Simulation summary

LiTiPdGa (space group F-43m, no. 216) | r2SCAN meta-GGA | E_form -0.6 eV atom⁻¹